First-principles data

At the RPBE ΔSCF on r2SCAN+rVV10 geometries level, a surface Ti atom (bonded to 8 Si, and to F of the adsorbate; 0.1 Å above the adsorbate-free surface's top heavy atom) beside intact adsorbed WF6 on bare C54-TiSi2(001) (coverage 0.64 per nm²) (remark: its lab check passed, but had no case like this; the thin slab distorts; the surface is metastable, as it has a lower form; its calibration, in a metal, may not carry over; at best metastable, as a reacted form is lower) shows a core-level Ti 2p3/2 binding energy (from the Fermi level, calibrated to one measured line) of 454.25 eV.